Formula, Space group, Functional, Energy of formation [eV/atom]
tetragonal Sr2GeN2, P4_2/mbc, r²SCAN, -0.82